At the LAK on r2SCAN geometries level, a Zn atom (bonded to 4 O at 1.94 to 2.03 Å) in amorphous In-Zn-O with In:Zn = 1:5 (sample 2, generated by quenching, no defect introduced) (remark: such values missed their lab check; a learned potential made the glass) shows a quadrupole coupling C_Q of ⁶⁷Zn of 20.3 MHz.
According to HSE06 on r2SCAN geometries, a Zn atom (bonded to 4 O and 1 H; to 5 O without the defect; 1.93 Å from the defect) at an O vacancy holding one H (charge +1; as H on metal; the missing O was bonded to 2 In and 2 Zn; nearest metals Zn at 1.7 Å, Zn at 2.0 Å, In at 2.1 Å, In at 3.0 Å and In at 3.5 Å) in amorphous InGaZnO4 (cooled at 270 K/ps) (remark: such values missed their lab check; a learned potential made the glass) has a quadrupole coupling C_Q of ⁶⁷Zn of 24.5 MHz.
According to LAK on r2SCAN geometries, a Zn atom (bonded to 5 O; 3.08 Å from the defect) at an O vacancy (charge +2; the missing O was bonded to 1 In and 2 Zn; nearest metals Zn at 2.2 Å, Zn at 2.3 Å, In at 2.4 Å, Zn at 3.1 Å and In at 3.1 Å) in amorphous multicomponent oxide with In, Ga and Zn cations in a mole ratio of 2:1:3 (remark: such values missed their lab check; a learned potential made the glass; the sign means little, as η is near 1) has a quadrupole coupling C_Q of ⁶⁷Zn of -20.2 MHz.
According to LAK on r2SCAN geometries, a Zn atom (bonded to 4 O at 1.89 to 2.19 Å) in amorphous In-Ga-Zn oxide (In:Ga:Zn = 1:1:4) (defect-free, quenched sample 3) (remark: such values missed their lab check; a learned potential made the glass; the sign means little, as η is near 1) has a quadrupole coupling C_Q of ⁶⁷Zn of 16.1 MHz.
According to HSE06 on r2SCAN geometries, a Zn atom (bonded to 4 O at 1.91 to 2.10 Å) in amorphous multicomponent oxide with In, Ga and Zn cations in a mole ratio of 1:1:2 (sample 2, generated by quenching, no defect introduced) (remark: such values missed their lab check; a learned potential made the glass) has a quadrupole coupling C_Q of ⁶⁷Zn of 37.8 MHz.
According to LAK on r2SCAN geometries, a Zn atom (bonded to 5 O; 3.34 Å from the defect) at interstitial H (charge -1; as H on metal; nearest metals Zn at 1.6 Å, Zn at 1.7 Å, Ga at 2.3 Å, Zn at 2.8 Å and In at 3.1 Å) in amorphous In-Ga-Zn oxide (In:Ga:Zn = 1:3:6) (remark: such values missed their lab check; a learned potential made the glass; usually not the lowest form at this charge) has a quadrupole coupling C_Q of ⁶⁷Zn of -13.1 MHz.
At the HSE06 on r2SCAN geometries level, a Zn atom (bonded to 4 O; 3.73 Å from the defect) at an O vacancy holding one H (charge -1; as H on metal; the missing O was bonded to 1 In, 1 Ga and 2 Zn; nearest metals Zn at 1.9 Å, Ga at 1.9 Å, Zn at 2.4 Å, In at 3.2 Å and Ga at 3.4 Å) in amorphous In-Ga-Zn oxide (In:Ga:Zn = 3:1:2) (remark: such values missed their lab check; a learned potential made the glass; it may ionize in a larger cell; metals trap two of the electrons, and in HSE06 such forms are almost never as stable as charge +1) shows a quadrupole coupling C_Q of ⁶⁷Zn of 17.2 MHz.
According to LAK on r2SCAN geometries, a Zn atom (bonded to 4 O at 1.94 to 1.99 Å) in amorphous In-Zn oxide (In:Zn = 1:3) (defect-free, quenched sample 3) (remark: such values missed their lab check; a learned potential made the glass; the sign means little, as η is near 1) has a quadrupole coupling C_Q of ⁶⁷Zn of 14.3 MHz.